compound	space group	case	theory	remark	result	lab value
ordered Cs0.5K0.5Br	Fm-3m, cubic	-	RPA@r2SCAN	-	ΔHf -2.06 eV/atom	-
Al3P2As	Imm2	-	DD-r2SCANH	-	calculated E_gap 2.36 eV	-
Zn3Cd2MgSe6	Cm, monoclinic	-	r2SCAN+D3(BJ)-ATM	-	cell volume per atom 25.0 Å³/atom	-
IrRbS2	R3m, rhombohedral	-	DFT (PBEsol)	-	bulk modulus B 77 GPa	-
WTaS2Se2	P3m1, trigonal	(0001) biaxial strain, ε = +1%	r2SCAN+D3(BJ)	-	D(E) averaged from about 0.2 eV below to about 0.2 eV above EF 0.423 states/eV per atom; E_strain 3.149 meV per atom; average in-plane stress (tensile positive) 2.509 GPa	-
ordered Cd0.25Zn0.75Te	R3m, rhombohedral	+3% [11-20] uniaxial strain	PBE0	-	calculated E_gap 2.45 eV	-
Heusler GaCo2Fe	-	(001) biaxial strain, ε = +2.4%	PBEsol+DMFT	-	long-time d-shell moment in the paramagnet (maximum over sites) 2.587 μ_B; largest unscreened (instantaneous) d-shell local moment 2.790 μ_B	-
Pd2HfMg	P4/mmm, tetragonal	-	DFT (PBEsol)	-	ρ0λ averaged over transport directions 9.363 10⁻¹⁶ Ω m²; basal-plane ρλ 10.17 10⁻¹⁶ Ω m²; ρ0λ along c 8.081 10⁻¹⁶ Ω m²; Hill-averaged Poisson ratio 0.340; longitudinal wave velocity of the polycrystalline aggregate 3.922 km s⁻¹; polycrystalline transverse sound velocity 1.934 km s⁻¹	-
Sn3HfSSe7	P3m1, trigonal	(0001) biaxial strain, ε = -2.4%	r2SCAN+D3(BJ)	-	a-axis length 3.695 Å; c lattice constant 25.16 Å; volumetric mass density 6.248 g/cm^3; average nearest-neighbor distance 2.655 Å; shortest center-to-vertex distance in the Hf coordination polyhedron 2.655 Å; distance from Hf to its farthest first-shell neighbor 2.656 Å	-
SnAuNi	I4/mmm, tetragonal	[100] axis strained by +1.5%, remaining dimensions unchanged	SevenNet-0 (machine-learned potential)	-	lowest ω_opt(Γ) (< 0 if imaginary) 42.88 1/cm	-
ordered NaIn2I0.5Cl2.5	C2/m, monoclinic	-	DFT (PBEsol)	-	me* 0.40 mₑ	-
Al4GaInP2Sb4	Cm, monoclinic	-	optB86b-vdW	doubtful: it includes the strain energy of another functional's geometry	ΔHf -0.23 eV/atom	-
LiIrS2	P-3m1	-	HSE06 hybrid DFT	-	calculated Eg^dir 2.384 eV	-
CdSr3S4	Pm-3m, cubic	-	DFT (PBEsol)	without LO-TO splitting	highest optical phonon frequency at Γ 243 1/cm	-
ZnCd3O2S2	C2	-	r2SCAN meta-GGA	-	me* 0.12 mₑ	-
GeSi3	I-42d	-	MACE-MPA-0 (machine-learned potential)	-	cell volume per atom 21.1 Å³/atom	-
Ga2AlPSb2	Imm2	-	PBEsol+D3(BJ)	doubtful: the gap is so narrow that the bands may be inverted	me* 0.04 mₑ	-
Mg2PdO4	Cmmm	-	DFT (PBEsol)	-	ΔHf -1.83 eV/atom	-
AlRhCuNb	P4mm, tetragonal	-	LAK	-	D(E) averaged from about 0.2 eV below to about 0.2 eV above EF 0.577 states/eV per atom; average band velocity magnitude at EF 4.214 10⁵ m/s	-
kesterite CZTSe	I-4, tetragonal	(001) biaxial strain, ε = +2%	HSE06 hybrid DFT	-	calculated Eg^dir 0.681 eV	unstrained Cu2ZnSnSe4 (I-4): band gap 1.04 eV
ZnBeGeSiAs4	I-4, tetragonal	-	HSE03	-	cell volume per atom 20.8 Å³/atom	-
Ti4PAsBiSb	P2/m	-	DFT (PBEsol)	-	ΔHf -0.73 eV/atom	-
K2GeBr4	C2/m, monoclinic	(001) biaxial strain, ε = +1%	DFT (PBEsol)	-	lowest ω_opt(Γ) (< 0 if imaginary) -34.02 1/cm; ⟨ε∞⟩ 4.044; n∞ (orientational average) 2.011	-
Sc2Zr4C3	C2/m, monoclinic	-	r2SCAN meta-GGA	-	D(E) averaged from about 0.2 eV below to about 0.2 eV above EF 0.598 states/eV per atom	-